Calculated properties

Zn2SnSiN4 [Pc], (110) surface
functional: r2SCAN meta-GGA
remark: may be polar
γ_surf: 1.78 J/m2

(10-11)-oriented intermetallic ErLu₂Fe₉ surface [#166]
functional: r2SCAN meta-GGA
γ_surf: 1.92 J/m2